Calculated properties

compound & space group & case & functional & remark & result \\
\hline
TaNiSi & No. 216 & at 15 GPa & DFT (PBEsol) & - & mean atomic volume 13.8 Å^3/atom \\
MgV2Te4 & No. 12 & - & r2SCAN meta-GGA & - & magnetic moment per atom 0.57 μB/atom \\
Lu3TaN4 & Cmmm & - & DFT (PBEsol) & without LO-TO splitting & highest-frequency Γ mode without LO–TO splitting 609 cm-1 \\
LuRhF6 & No. 148 & - & DFT (PBEsol) & doubtful & harmonic mean of the directional hole effective masses 4.433 m_0; νH -0.025 \\
NiPd2Zn & No. 225 & - & HISS & - & minimum optical phonon frequency ω_min at the Γ point (imaginary modes negative) 172.7 cm-1 \\
RuGe2 & No. 12 & at 10 GPa & r2SCAN meta-GGA & without LO-TO splitting & highest-frequency Γ mode without LO–TO splitting 362 cm-1 \\
Pd3Ir3GeSi2 & No. 174 & - & LAK & - & average DOS within approximately ±0.2 eV of the Fermi level 0.612 states/eV per atom \\
V2HfWS8 & No. 25 & - & DFT-LDA & - & average DOS within approximately ±0.4 eV of the Fermi level 0.535 states/eV per atom; near-EF spin polarization 9.36 %; largest single-site spin moment (m_max) 0.726 μ_B \\